Calculations on tetragonal K2ZnSb4 (space group I-42d) with r²SCAN+rVV10 yield a principal component of the electric field gradient at the antimony nucleus of -34.62 10²¹ V/m², an antimony quadrupole asymmetry parameter of 0.64 and a highest ¹²¹Sb NQR frequency of 127.55 MHz.
Calculations on tetragonal ZnSb2 (space group P4_2/mnm) with r²SCAN+rVV10 yield a principal component of the electric field gradient at the antimony nucleus of -33.29 10²¹ V/m², an antimony quadrupole asymmetry parameter of 0.56 and a highest ¹²¹Sb NQR frequency of 124.33 MHz.